DFT results

HSE06 run on silicon (Si), Si vacancy adjacent to a Si vacancy, charge -1, spin 1/2, about Cs symmetry, nucleus: Si with 3 Si at 2.34 to 2.35 Å, 5.89 Å from the atom with the most spin (remark: the ground state is unsure; may not be the lowest state of this charge; may be spin-contaminated; not the lowest state that a search found; the isotropic part lacks core polarization) finished: principal ²⁹Si hyperfine value (smallest in size) = 270 MHz, principal ²⁹Si hyperfine value (middle in size) = 270 MHz, principal ²⁹Si hyperfine value (largest in size) = 417 MHz
HSE06 run on β-silicon nitride, H at an interstitial site, charge 0, spin 1/2, about C3h symmetry, nucleus: Si with 4 N at 1.73 to 1.74 Å, 3.96 Å from the atom with the most spin, mean of 6 alike (remark: this charge is never the stable one; the isotropic part lacks core polarization) finished: principal ²⁹Si hyperfine value (smallest in size) = 0.01 MHz, principal ²⁹Si hyperfine value (middle in size) = 0.63 MHz, principal ²⁹Si hyperfine value (largest in size) = 0.68 MHz
HSE06 run on alpha-quartz silicon dioxide, Fe at an interstitial site, charge +1, spin 3/2, about C2 symmetry, nucleus: Si with 4 O at 1.59 to 1.64 Å, 2.73 Å from the atom with the most spin (remark: the isotropic part lacks core polarization) finished: principal ²⁹Si hyperfine value (smallest in size) = 0.34 MHz, principal ²⁹Si hyperfine value (middle in size) = 2.55 MHz, principal ²⁹Si hyperfine value (largest in size) = 2.60 MHz
HSE06 run on 4H-silicon carbide (P6_3mc, #186), H at an interstitial site adjacent to a vacancy on the C sublattice, 4H polytype, charge 0, spin 1/2, on the quasi-cubic site of C, about Cs symmetry, nucleus: Si with 4 C at 1.88 to 1.90 Å, 3.14 Å from the atom with the most spin (remark: the isotropic part lacks core polarization) finished: principal ²⁹Si hyperfine value (smallest in size) = -13.1 MHz, principal ²⁹Si hyperfine value (middle in size) = -13.8 MHz, principal ²⁹Si hyperfine value (largest in size) = -16.6 MHz